{"compound": "unpassivated clean InAs(110) surface", "system": "reaction Ga(C2H5)3(g) → Ga(C2H5)2* + C2H5* (dissociative adsorption; Ga(C2H5)2 goes to the As atom and C2H5 to the In atom) at two bonded surface atoms (bare In and bare As), 1.57 nm² slab cell", "method": "r²SCAN+rVV10", "transition-state Bader charge of the reacting As atom [e]": -0.90, "transition-state Bader charge of the reacting In atom [e]": 0.88, "transition-state Bader charge of the reacting Ga atom [e]": 1.18, "transition-state Bader charge of the reacting C atom [e]": -0.42}